Within MACE-MPA-0 (machine-learned potential), intermetallic LaCePt2In6 (Amm2, No. 38) (remark: doubtful: the cell and its end members may not have kept one structure) is found to have a mixing energy relative to LaPtIn3 and CePtIn3 in the I4mm structure of 0.751 meV atom⁻¹.